Crystal & Symmetry & Case & Method & Remark & Result \\
\hline
Hf2Au3Cu (1 1 0) & P4mm & film thickness 9.8 Å & HISS & doubtful: it includes the strain energy of another functional's geometry & surface energy σ 1.3 J/m² \\
MgYSn2 & I4/mmm & neutral Mg monovacancy, 36-atom supercell, elemental reference states & GGA-PBEsol & doubtful & defect formation enthalpy ΔH_f 0.6 eV \\
GaAlBi2 (1 1 0) & I-42d & film thickness 4.5 Å & HSE12 & - & calculated smallest direct gap 1.873 eV \\
Rb3NiO2 & P41212 & neutral Rb vacancy (12-fold site), 24-atom cell & r²SCAN & - & net magnetic moment of the simulation cell (spin only) 5 μB; largest local spin magnetic moment μ_spin 1.049 μB \\
PdAg4Sn & - & (100) film, about 9 Å thick (on the ordered crystal's own axes), with Au for the outermost Ag & HSE & - & calculated band gap 0.0 eV \\
Co5Pt3Ni6 & P3m1 & Zn substituting for Ni (site 1 of 6), 16.7% Zn & TM & - & N(E) within ~0.4 eV of E_F 1.012 states/eV per atom; electron spin polarization in an energy window around E_F -60.72 %; net magnetic moment of the simulation cell (spin only) 12.4 μB; largest local spin magnetic moment μ_spin 1.882 μB \\
ScZrNi4Al2 & P-6m2 & Ga replacing Al, 25% Ga-doped & r²SCAN & - & change in cell volume per atom -0.149 % \\
Cd3Zn2S2Te3 (1 0 0) & Imm2 & film thickness 6.4 Å & HISS & - & valence band maximum below the vacuum level 5.7 eV \\